formula & theory & remark & stable defect charge q (E$_{F}$ = midgap) [e] & highest thermodynamically stable charge state [e] & lowest thermodynamically stable charge state [e] \\
\hline
Te_P in free-standing monolayer phosphorene & DFT-HSE06 & a charge is only barely stable & 0.00 & 1 & -1 \\